First-principles data

Calculations on Ga₂Y₂Sb (space group R3̄m, No. 166) with r²SCAN yield a magnetic moment of 0.00 μB/atom.
Calculations on a neutral O vacancy in Sc7HfW11SbO48 (space group P1) (O-rich) with r²SCAN yield a defect formation energy of 1.91 eV.